According to r2SCAN+rVV10, the reaction Te-O + NH3 → Te-NH2 + H-O of one molecule with one Te-O bond in TeO2 in the amorphous state (in the product state after cleavage of one typical Te–O bond (length 1.99 Å, Te–O–Te angle 126°, Te center bound to 4 O, departing O to 2 Te)) (remark: a learned potential made the glass; other bonds change too) has a d(Te–O) between the attacked and leaving atoms of 3.46 Å, a separation between the Te under attack and the incoming molecule's N of 1.99 Å, a r(N_mol···H_transferred) of 2.63 Å and an O···H distance (leaving atom to transferred atom) of 1.00 Å.